Simulation summary

PBEsol predicts that SrTaP2O8 (C2/m) (-2% biaxial strain in the (001) plane) has a volume of 13.3 Å³/atom.